Simulation summary

According to r²SCAN, tin impurity atoms dissolved in tetragonal Nb4N3 in I4/mmm, #139 (chemical-potential range limited by precipitation of the pure elements or by vacancies forming spontaneously, without other compounds as competing phases) (remark: this method missed its lab check; this route is in doubt) has an activation energy for Nb-vacancy-mediated diffusion at equilibrium under Nb-rich conditions, referenced to the most stable site of 4.67 eV and an equilibrium activation energy for diffusion by the Nb vacancy mechanism, relative to its most stable site (N-rich limit) of 3.04 eV.